Crystal	System	Theory	Remark	Log10 of the binding constant at 25 °C	Standard Gibbs energy of reaction at 25 °C [kJ/mol]
the aqueous equilibrium [Ca(H2O)9]²⁺ + C2H4O7P2⁴⁻ ⇌ [Ca(C2H4O7P2)(H2O)5]²⁻ + 4 H2O	ligand, in any protonation state: 1-hydroxyethane-1,1-diphosphonate	ωB97M-V/SMD//B3LYP-D4 with no outer waters	this method missed its lab check; the method's mean absolute error on like measurements is 9.3 log units	23.9	-136.2